Computed values

Within PBEsol+SOC, Pt2CdAl in P4/mmm is found to have a volume per atom of 15 Å^3/atom. SrAl2Te4 (strontium aluminum telluride) in No. 97 (-2.25% biaxial strain in the (001) plane) was studied in r2SCAN+D3(BJ), where its theoretical energy gap equals 1.9 eV. HfNbPd in P4/nmm was studied in r²SCAN, where its average DOS within approximately ±0.2 eV of the Fermi level equals 0.742 states/eV per atom, its bare c-axis plasma frequency ωp,c equals 4.101 eV, its bulk resistivity × MFP, directional mean equals 12.09 10⁻¹⁶ Ω m², its ab-plane ρ × λ equals 11.34 10⁻¹⁶ Ω m² and its product of resistivity and electron mean free path along the c direction equals 13.93 10⁻¹⁶ Ω m². Within r²SCAN, ScAgCuZn in F-43m is found to have an average DOS within approximately ±0.2 eV of the Fermi level of 0.567 states/eV per atom, an average electron speed at the Fermi level of 5.458 10⁵ m/s, an orientationally averaged unscreened plasma frequency of 5.565 eV and a bulk resistivity × MFP, directional mean of 9.720 10⁻¹⁶ Ω m². Within GGA-PBEsol, Y2PdCuAl4 intermetallic in No. 38 is found to have a bulk modulus B of 98 GPa. Zr8Se3S in Imm2 was studied in GGA-PBEsol, where its isotropic aggregate VP equals 5.468 km s⁻¹, its aggregate shear-wave velocity VS equals 3.002 km s⁻¹ and its θD from elastic constants equals 362.4 K. Within HSE, La2CSe in P63/mmc is found to have a theoretical energy gap of 0.5 eV. Within SevenNet-l3i5 (machine-learned potential), Ni3SnN (nickel tin nitride) in No. 221 is found to have a highest zone-center phonon frequency of the computed cell of 296.8 cm-1. Within r²SCAN, MgScZr2 intermetallic in No. 25 is found to have a lattice parameter a of 3.244 Å, a lattice constant b of 4.412 Å, a unit cell dimension c of 6.542 Å, a ρ_calc of 4.465 g/cc and a mean nearest-neighbour distance of 3.122 Å. Within HSE, CdSbO2I in No. 11 is found to have an electron band mass of 0.46 m_0. Cd4SSe2Te in No. 121 was studied in r²SCAN, where its volume per atom equals 29 Å^3/atom. BeZnI3Br in No. 1 was studied in rVV10 (remark: without LO-TO splitting), where its ω_max(Γ) equals 434 cm-1. PdCd intermetallic in No. 123 was studied in HSE, where its average DOS within approximately ±0.2 eV of the Fermi level equals 0.225 states/eV per atom and its average electron speed at the Fermi level equals 12.36 10⁵ m/s. Hf3NbC4 (hafnium niobium carbide) in No. 47 was studied in GGA-PBEsol, where its average DOS within approximately ±0.2 eV of the Fermi level equals 0.221 states/eV per atom, its VRH shear modulus G equals 203.9 GPa, its E_VRH equals 489.6 GPa, its Hill-averaged Poisson ratio equals 0.201, its isotropic aggregate VP equals 6.785 km s⁻¹ and its aggregate shear-wave velocity VS equals 4.151 km s⁻¹. BaSr2MgO in P4/mmm was studied in r²SCAN, where its ρ_calc equals 3.711 g/cc, its mean nearest-neighbour distance equals 2.878 Å, its lattice parameter a equals 5.195 Å, its unit cell dimension c equals 5.851 Å, its average distance between Ba and its 2 nearest neighbours equals 2.925 Å and its average distance between Sr and its 2 nearest neighbours equals 2.597 Å. Within r2SCAN+SOC, ordered Ta0.5Nb0.5Pt4 in No. 83 is found to have a theoretical energy gap of 0.0 eV. Within GW (G₀W₀@PBE), HgBe3S2Se2 in No. 25 (-0.8% biaxial strain in the (001) plane) is found to have a theoretical direct band gap of 2.454 eV. C15 TiCo2 in No. 227 (+3% biaxial strain in the (110) plane, other dimensions held) was studied in MS-PBEl, where its average DOS within approximately ±0.2 eV of the Fermi level equals 1.457 states/eV per atom, its strain-induced change in total energy equals 31.61 meV/atom and its mean in-plane stress σ∥ (positive = tensile) equals 13.36 GPa. Within HSE03, SmNi2P2 (samarium nickel phosphide) in No. 69 (+2% biaxial strain in the (001) plane) is found to have a net magnetization of 0.0 Bohr magnetons per atom. CsKMg2P2 (cesium potassium magnesium phosphide) in No. 99 was studied in HSE, where its theoretical direct band gap equals 2.219 eV. RuPt in P4/mmm (+3.6% shear strain between [100] and [001]) was studied in DFT-LDA, where its average DOS within approximately ±0.2 eV of the Fermi level equals 1.306 states/eV per atom, its average electron speed at the Fermi level equals 4.933 10⁵ m/s, its strain-induced change in total energy equals 13.48 meV/atom and its shear component of the stress tensor equals 8.434 GPa. Within r²SCAN, VPt5 intermetallic in No. 65 is found to have a formation enthalpy of -0.4 eV/atom. Within DFT-LDA, Sr2TeI2 in R-3m is found to have a lowest zone-centre optic mode frequency (negative when imaginary) of 47.38 cm-1. Within PBEsol+SOC, GdNi4In intermetallic in No. 216 is found to have an average DOS within approximately ±0.2 eV of the Fermi level of 0.677 states/eV per atom, a maximum site-projected spin moment of 6.737 Bohr magnetons and a highest atom-resolved orbital moment mL in absolute value of 0.035 Bohr magnetons.